{"formula": "In0.3125Al0.6875As0.125P0.875/GaSb0.375P0.625 heterojunction, strained to GaAs (001)", "xc": "HSE06 + spin-orbit coupling", "conduction band offset of GaSb0.375P0.625 with respect to In0.3125Al0.6875As0.125P0.875 [eV]": 0.348, "valence band offset of In0.3125Al0.6875As0.125P0.875 with respect to GaSb0.375P0.625 [eV]": -1.026, "calculated bandgap of In0.3125Al0.6875As0.125P0.875 [eV]": 2.061, "calculated bandgap of GaSb0.375P0.625 [eV]": 1.383}
{"formula": "tetragonal PdHg(101)/monoclinic V2O5(001) interface", "xc": "r2SCAN+rVV10 with HSE06 band edges", "remark": "this method failed a lab check: a barrier's change between two metals on one substrate", "n-type Schottky barrier [eV]": 0.34, "p-type Schottky barrier [eV]": 2.49}